{"compound": "Rh2LaGeSb", "space_group": "P4/nmm", "method": "r²SCAN", "interband ε2 (0.5 eV)": 65, "interband ε2 (0.75 eV)": 45, "interband ε2 (1 eV)": 30, "interband ε2 (1.25 eV)": 22, "interband ε2 (1.5 eV)": 16, "interband ε2 (2 eV)": 12}
{"compound": "CaIrGaSn", "space_group": "Cmc21", "method": "r²SCAN", "interband ε2 (3 eV)": 10, "interband ε2 (5 eV)": 6.9}
{"compound": "CaPd2Ge2", "space_group": "P4/nmm", "method": "r²SCAN", "interband ε2 (3 eV)": 4.4, "interband ε2 (5 eV)": 7.0}
{"compound": "Al3PdIr2", "space_group": "P4/mmm", "method": "r²SCAN", "interband ε2 (3 eV)": 8.6, "interband ε2 (5 eV)": 6.9}
{"compound": "MgBi2", "space_group": "C2/m", "method": "r2SCAN+rVV10", "interband ε2 (3 eV)": 14, "interband ε2 (5 eV)": 5.7}
{"compound": "TaPt6Cu", "space_group": "P4/mmm", "method": "r²SCAN", "interband ε2 (3 eV)": 17, "interband ε2 (5 eV)": 8.0}
{"compound": "MnRhO4", "space_group": "I41md", "method": "r2SCAN+U", "interband ε2 (0.5 eV)": 15, "interband ε2 (0.75 eV)": 13, "interband ε2 (1 eV)": 11, "interband ε2 (1.25 eV)": 7.5, "interband ε2 (1.5 eV)": 7.4, "interband ε2 (2 eV)": 8.0}
{"compound": "PdZr5", "space_group": "Cmmm", "method": "r²SCAN", "interband ε2 (0.5 eV)": 115, "interband ε2 (0.75 eV)": 73, "interband ε2 (1 eV)": 51, "interband ε2 (1.25 eV)": 35, "interband ε2 (1.5 eV)": 28, "interband ε2 (2 eV)": 19}
{"compound": "PbMgLi2", "space_group": "Fm-3m", "method": "r²SCAN", "interband ε2 (0.5 eV)": 14, "interband ε2 (0.75 eV)": 6.6, "interband ε2 (1 eV)": 4.7, "interband ε2 (1.25 eV)": 1.8, "interband ε2 (1.5 eV)": 2.5, "interband ε2 (2 eV)": 36}
{"compound": "Al3Ga4Sr", "space_group": "P4/mmm", "method": "r²SCAN", "interband ε2 (0.5 eV)": 80, "interband ε2 (0.75 eV)": 60, "interband ε2 (1 eV)": 36, "interband ε2 (1.25 eV)": 29, "interband ε2 (1.5 eV)": 23, "interband ε2 (2 eV)": 24}
{"compound": "CrIr2Ge", "space_group": "I4/mmm", "method": "r²SCAN", "interband ε2 (3 eV)": 29, "interband ε2 (5 eV)": 10}
{"compound": "Zr6C2O", "space_group": "Pnnm", "method": "r²SCAN", "interband ε2 (3 eV)": 11, "interband ε2 (5 eV)": 8.8}
{"compound": "Pd6Sn2Se", "space_group": "P-62m", "method": "r²SCAN", "interband ε2 (0.5 eV)": 83, "interband ε2 (0.75 eV)": 65, "interband ε2 (1 eV)": 44, "interband ε2 (1.25 eV)": 31, "interband ε2 (1.5 eV)": 26, "interband ε2 (2 eV)": 15}
{"compound": "AlAu2Mg", "space_group": "P4/mmm", "method": "r²SCAN", "interband ε2 (3 eV)": 4.9, "interband ε2 (5 eV)": 2.6}
{"compound": "CoFeMgP2", "space_group": "I-4m2", "method": "r²SCAN", "interband ε2 (0.5 eV)": 12, "interband ε2 (0.75 eV)": 26, "interband ε2 (1 eV)": 33, "interband ε2 (1.25 eV)": 21, "interband ε2 (1.5 eV)": 19, "interband ε2 (2 eV)": 17}
{"compound": "Al2GaTi", "space_group": "P4/mmm", "method": "r²SCAN", "interband ε2 (0.5 eV)": 52, "interband ε2 (0.75 eV)": 29, "interband ε2 (1 eV)": 19, "interband ε2 (1.25 eV)": 15, "interband ε2 (1.5 eV)": 13, "interband ε2 (2 eV)": 15}
{"compound": "Mg6Ca6Sr", "space_group": "Immm", "method": "r²SCAN", "interband ε2 (0.5 eV)": 78, "interband ε2 (0.75 eV)": 30, "interband ε2 (1 eV)": 18, "interband ε2 (1.25 eV)": 12, "interband ε2 (1.5 eV)": 7.0, "interband ε2 (2 eV)": 4.3}
{"compound": "Sn3NiLa3Ge2", "space_group": "P-62m", "method": "r²SCAN", "interband ε2 (3 eV)": 16, "interband ε2 (5 eV)": 8.1}
{"compound": "Ga3Pt2Y2", "space_group": "C2/m", "method": "r²SCAN", "interband ε2 (0.5 eV)": 65, "interband ε2 (0.75 eV)": 38, "interband ε2 (1 eV)": 29, "interband ε2 (1.25 eV)": 32, "interband ε2 (1.5 eV)": 27, "interband ε2 (2 eV)": 17}
{"compound": "PdIrBaGe2", "space_group": "I-4m2", "method": "r²SCAN", "interband ε2 (0.5 eV)": 38, "interband ε2 (0.75 eV)": 28, "interband ε2 (1 eV)": 21, "interband ε2 (1.25 eV)": 21, "interband ε2 (1.5 eV)": 18, "interband ε2 (2 eV)": 12}
{"compound": "Pd2AgTe3", "space_group": "P-3m1", "method": "r²SCAN", "interband ε2 (3 eV)": 8.8, "interband ε2 (5 eV)": 5.8}
{"compound": "Ga4Mg2Ca", "space_group": "C2/c", "method": "r²SCAN", "interband ε2 (0.5 eV)": 61, "interband ε2 (0.75 eV)": 48, "interband ε2 (1 eV)": 39, "interband ε2 (1.25 eV)": 30, "interband ε2 (1.5 eV)": 28, "interband ε2 (2 eV)": 23}
{"compound": "InHf2N", "space_group": "P6_3/mmc", "method": "r²SCAN", "interband ε2 (0.5 eV)": 22, "interband ε2 (0.75 eV)": 25, "interband ε2 (1 eV)": 25, "interband ε2 (1.25 eV)": 25, "interband ε2 (1.5 eV)": 24, "interband ε2 (2 eV)": 20}
{"compound": "Yb3Ge5", "space_group": "P-62m", "method": "r²SCAN", "interband ε2 (0.5 eV)": 45, "interband ε2 (0.75 eV)": 51, "interband ε2 (1 eV)": 33, "interband ε2 (1.25 eV)": 26, "interband ε2 (1.5 eV)": 28, "interband ε2 (2 eV)": 22}